Calculated properties

- Ge at the Cu Σ11 (113) symmetric tilt GB with [1-10] tilt axis (fcc), one solute atom per 0.85 nm²: GGA-PBEsol (remark: the same calculation in r2SCAN missed its lab check) segregation energy from a substitutional site in bulk Cu (negative if bound) (most stable site) -0.15 eV